DFT results

| crystal | symmetry | case | theory | remark | surface energy per unit area [J/m^2] |
|---|---|---|---|---|---|
| Se$_{5}$Tl$_{2}$(110) surface | C2/m | slab thickness = 12.3 Å | r2SCAN | - | 0.14 |
| Co$_{5}$Mn$_{6}$Pt(001) surface | Immm | slab thickness = 18.2 Å | PBEsol | - | 2.80 |
| IrW(110) surface | P4/mmm | slab thickness = 7.8 Å | r2SCAN | - | 3.69 |
| AsBr6Fr2Na | Fm-3m | (110) facet, 15.6 Å thick | GAM | doubtful: it includes the strain energy of another functional's geometry | 0.12 |
| Ag$_{4}$Sc$_{5}$Zn(110) surface | P4/mmm | slab thickness = 7.2 Å | r2SCAN+D3(BJ) | doubtful: it includes the strain energy of another functional's geometry | 1.56 |
| NiS$_{4}$Zr$_{2}$(010) surface | Cm | slab thickness = 7.3 Å | LDA | doubtful: it includes the strain energy of another functional's geometry | 1.16 |
| AuBiSr(110) surface | F-43m | slab thickness = 7.5 Å | r2SCAN | - | 0.57 |
| InLaZn$_{2}$(001) surface | Pmma | slab thickness = 15.3 Å | LDA | doubtful: it includes the strain energy of another functional's geometry | 0.78 |
| Al$_{3}$Au$_{2}$Hf$_{3}$Rh(10-10) surface | P-62m | slab thickness = 11.5 Å | vdW-DF-cx | doubtful: it includes the strain energy of another functional's geometry | 2.36 |
| O$_{4}$TiV(001) surface | C2/m | slab thickness = 12.3 Å | AM05 | doubtful: it includes the strain energy of another functional's geometry | 0.74 |
| BaCd(110) surface | Pm-3m | slab thickness = 14.7 Å | PET-MAD-S 1.6 (machine-learned potential) | - | 0.44 |
| AuPd$_{8}$(100) surface | I4/mmm | slab thickness = 16.5 Å | HSEsol | doubtful: it includes the strain energy of another functional's geometry | 1.80 |
| InLa$_{4}$Te$_{3}$(100) surface | I4/mmm | slab thickness = 9.6 Å | r2SCAN | - | 0.53 |
| Sc3RhNi2Sn3 | P-62m | (10-10) surface, 18.8 Å film | HSE06 | doubtful: it includes the strain energy of another functional's geometry | 1.59 |
| Cu$_{6}$Pt(101) surface | I4/mmm | slab thickness = 8.0 Å | HSE06 | doubtful: it includes the strain energy of another functional's geometry | 1.62 |
| AsLaPdRhSb(100) surface | P4/nmm | slab thickness = 17.9 Å | HSE06 | doubtful: it includes the strain energy of another functional's geometry | 1.14 |
| CaZnTeO5 | C2/c | (010) surface, 9.2 Å film | BEEF-vdW | doubtful: it includes the strain energy of another functional's geometry | 1.61 |
| β-BiFeO$_{3}$(100) surface | Pnma | slab thickness = 8.3 Å | HSE06 | not the ground state | 0.65 |
| AlCaGaZn$_{2}$(100) surface | I-4m2 | slab thickness = 10.1 Å | r2SCAN+SOC | doubtful: it includes the strain energy of another functional's geometry | 1.07 |
| L12 FePd$_{3}$(311) surface | Pm-3m | slab thickness = 5.8 Å | r2SCAN | - | 1.86 |
| CdMgTe$_{5}$Zn$_{3}$(11-20) surface | R3m | slab thickness = 8.8 Å | vdW-DF2 | doubtful: it includes the strain energy of another functional's geometry | 0.26 |
| Ga3Al2P4Sb | Imm2 | (010) surface, 5.9 Å film | r2SCAN+rVV10 | - | 1.02 |
| CrGe(10-10) surface | P6/mmm | slab thickness = 10.0 Å | PET-OMat-S (machine-learned potential) | - | 1.65 |
| Al$_{4}$CuNbRu$_{4}$(010) surface | Amm2 | slab thickness = 6.3 Å | r2SCAN | - | 2.28 |